DFT (r2SCAN) gives Ce2CrN3 (space group Immm) a bare plasma frequency ωpl of 1.51 eV, a square root of the mean-square Fermi velocity of 1.78 ×10⁵ m/s, a resistivity–mean free path product (ρλ) of 39.6 ×10⁻¹⁶ Ω m², a minimum unscreened plasma frequency of 0.27 eV, a maximum plasma frequency of 2.12 eV and a resistivity × MFP along the best axis of 21.7 ×10⁻¹⁶ Ω m². DFT (r2SCAN) predicts that BaPd2In2 (space group C2/m) has a bare plasma frequency ωpl of 4.29 eV, a square root of the mean-square Fermi velocity of 6.07 ×10⁵ m/s, a resistivity–mean free path product (ρλ) of 17.3 ×10⁻¹⁶ Ω m², a minimum unscreened plasma frequency of 3.22 eV, a maximum plasma frequency of 4.95 eV and a resistivity × MFP along the best axis of 13.4 ×10⁻¹⁶ Ω m².